At the r²SCAN level, a (010)-oriented surface of ordered PtGe₀.₅Si₀.₅ (space group #26) (12.0 Å film) shows a work function of 4.66 eV.
At the r²SCAN level, a neutral O interstitial in Ba2TiRuO6 (space group P4/mmm) (30-atom cell) shows a largest shift of a host atom of 0.901 Å.
According to GGA-PBEsol, a film with its surfaces parallel to the (100) planes of RuIn₃ intermetallic (about 7 Å thick, with Pb for the outermost In) has a mean distance to the nearest neighbour of 2.702 Å, a height between the outermost atoms of 6.629 Å and a distance from a replaced site to the nearest atom of the rest of the film of 2.716 Å.
According to MS-PBEl, a (001)-oriented surface of nickel silicide (Ni₃Si₄) (space group #12) (17.9 Å film) has a calculated band gap of 0.00 eV.